Within r2SCAN meta-GGA, AuSc₂NpO₈ (gold scandium neptunium oxide) [C2/m] is found to have an electron effective mass for density of states calculations of 31 m0, a N_c at 300 K of 4.4e+21 per cm³, a gap to the next-higher conduction band of 0.38 eV, an effective mass of a hole (m*_h) of 2.3 m0, a valence-band density-of-states effective mass of 2.6 m0 and an effective density of states in the valence band at 300 K of 1e+20 per cm³.
Within r2SCAN meta-GGA, RbGd(SO₄)₂ [P2/c] is found to have an electron effective mass for density of states calculations of 45 m0, a N_c at 300 K of 7.6e+21 per cm³, an energy of the next same-spin conduction band above the lowest conduction band of 0.00 eV, an energy offset to the CBM of the other spin channel of 1.59 eV, an effective mass of a hole (m*_h) of 20 m0 and a valence-band density-of-states effective mass of 13 m0.
Within r2SCAN meta-GGA, NaLi₃SiO₄ [I4₁/a] is found to have an electron effective mass for density of states calculations of 0.56 m0, a N_c at 300 K of 1.1e+19 per cm³, a gap to the next-higher conduction band of 1.77 eV, an effective mass of a hole (m*_h) of 13 m0, a valence-band density-of-states effective mass of 14 m0 and an effective density of states in the valence band at 300 K of 1.3e+21 per cm³.
Dy₂Te₄SO₁₄ [P1̄] was studied in r2SCAN meta-GGA, where its electron effective mass for density of states calculations equals 4.0 m0, its N_c at 300 K equals 2e+20 per cm³, its gap to the next-higher conduction band equals 0.13 eV, its effective mass of a hole (m*_h) equals 6.7 m0, its valence-band density-of-states effective mass equals 9.1 m0 and its effective density of states in the valence band at 300 K equals 6.9e+20 per cm³.
Within r2SCAN meta-GGA, Ca₄GeN₄ [P2₁/c] is found to have an electron effective mass for density of states calculations of 0.40 m0, a N_c at 300 K of 6.3e+18 per cm³, a gap to the next-higher conduction band of 0.99 eV, an effective mass of a hole (m*_h) of 4.3 m0, a valence-band density-of-states effective mass of 4.7 m0 and an effective density of states in the valence band at 300 K of 2.6e+20 per cm³.
TlIn2TiI6 [P1] was studied in r2SCAN+U+rVV10, where its electron effective mass for density of states calculations equals 2.4 m0, its N_c at 300 K equals 9.2e+19 per cm³, its energy of the next same-spin conduction band above the lowest conduction band equals 0.12 eV, its energy offset to the CBM of the other spin channel equals 0.77 eV, its effective mass of a hole (m*_h) equals 3.2 m0 and its valence-band density-of-states effective mass equals 3.8 m0.
NiCoO₃ (nickel cobalt oxide) [P1̄] was studied in r2SCAN+U, where its electron effective mass for density of states calculations equals 4.7 m0, its N_c at 300 K equals 2.6e+20 per cm³, its energy of the next same-spin conduction band above the lowest conduction band equals 0.06 eV, its effective mass of a hole (m*_h) equals 3.1 m0, its valence-band density-of-states effective mass equals 7.5 m0 and its effective density of states in the valence band at 300 K equals 5.1e+20 per cm³.
LiSrP [P63/mmc] was studied in r2SCAN meta-GGA, where its electron effective mass for density of states calculations equals 1.4 m0, its N_c at 300 K equals 4.2e+19 per cm³, its gap to the next-higher conduction band equals 0.30 eV, its effective mass of a hole (m*_h) equals 0.57 m0, its valence-band density-of-states effective mass equals 0.96 m0 and its effective density of states in the valence band at 300 K equals 2.3e+19 per cm³.
Within r2SCAN+U, LaPrCr₂O₈ (lanthanum praseodymium chromium oxide) [I4̄m2] is found to have an electron effective mass for density of states calculations of 7.9 m0, a N_c at 300 K of 5.6e+20 per cm³, an energy of the next same-spin conduction band above the lowest conduction band of 0.79 eV, an energy offset to the CBM of the other spin channel of 0.02 eV, an effective mass of a hole (m*_h) of 4.6 m0 and a valence-band density-of-states effective mass of 3.1 m0.
Within r2SCAN meta-GGA, AgAuSe (silver gold selenide) [Cmcm] is found to have an electron effective mass for density of states calculations of 0.46 m0, a N_c at 300 K of 7.7e+18 per cm³, a gap to the next-higher conduction band of 0.59 eV, an effective mass of a hole (m*_h) of 0.60 m0, a valence-band density-of-states effective mass of 0.82 m0 and an effective density of states in the valence band at 300 K of 1.9e+19 per cm³.
Within r2SCAN+rVV10, C₁₂H₁₆O₂ [P2₁/c] is found to have an electron effective mass for density of states calculations of 5.3 m0, a N_c at 300 K of 3e+20 per cm³, a gap to the next-higher conduction band of 0.00 eV, an effective mass of a hole (m*_h) of 7.0 m0, a valence-band density-of-states effective mass of 9.8 m0 and an effective density of states in the valence band at 300 K of 7.7e+20 per cm³.
Within r2SCAN meta-GGA, RbB₃N₂H₁₂ [P2₁/c] is found to have an electron effective mass for density of states calculations of 2.0 m0, a N_c at 300 K of 7.1e+19 per cm³, a gap to the next-higher conduction band of 0.00 eV, an effective mass of a hole (m*_h) of 15 m0, a valence-band density-of-states effective mass of 11 m0 and an effective density of states in the valence band at 300 K of 8.7e+20 per cm³.
ordered In₀.₅Ga₀.₅Se₀.₅S₀.₅ [P3m1] was studied in r2SCAN+rVV10, where its electron effective mass for density of states calculations equals 0.17 m0, its N_c at 300 K equals 1.8e+18 per cm³, its gap to the next-higher conduction band equals 2.27 eV, its effective mass of a hole (m*_h) equals 0.43 m0, its valence-band density-of-states effective mass equals 1.3 m0 and its effective density of states in the valence band at 300 K equals 3.7e+19 per cm³.
PtS₂Cl₆ [P1̄] was studied in r2SCAN+rVV10, where its electron effective mass for density of states calculations equals 2.0 m0, its N_c at 300 K equals 6.8e+19 per cm³, its gap to the next-higher conduction band equals 0.22 eV, its effective mass of a hole (m*_h) equals 2.8 m0, its valence-band density-of-states effective mass equals 8.2 m0 and its effective density of states in the valence band at 300 K equals 5.9e+20 per cm³.
Within r2SCAN meta-GGA, Cu₃VTe₃S [R3m] is found to have an electron effective mass for density of states calculations of 4.3 m0, a N_c at 300 K of 2.3e+20 per cm³, a gap to the next-higher conduction band of 0.00 eV, an effective mass of a hole (m*_h) of 0.44 m0, a valence-band density-of-states effective mass of 0.43 m0 and an effective density of states in the valence band at 300 K of 7.2e+18 per cm³.
Within r2SCAN+rVV10, CsHoGeSe3 [P21/m] is found to have an electron effective mass for density of states calculations of 1.5 m0, a N_c at 300 K of 4.4e+19 per cm³, a gap to the next-higher conduction band of 0.85 eV, an effective mass of a hole (m*_h) of 0.91 m0, a valence-band density-of-states effective mass of 2.4 m0 and an effective density of states in the valence band at 300 K of 9.6e+19 per cm³.